{"formula": "fluorinated m-ZrO₂(-111), F areal density 18.0 × 10¹⁴ cm⁻²", "case": "reaction Zr(CH3)* + 3 F* → Zr vacancy + ZrF3(CH3)(g) at a top Zr atom (originally bonded to 6 F; already out on the surface, 6.4 Å from its lattice site), reconstructed surface, 1.33 nm² cell", "xc": "ωB97M-V//r2SCAN+rVV10", "remark": "not checked against measurements; includes a rearrangement of the surface; the surface has many rebuilt forms, and lower ones may exist; the surface is metastable, as it has a lower form", "energy change on desorption of the etch product [eV]": 2.52}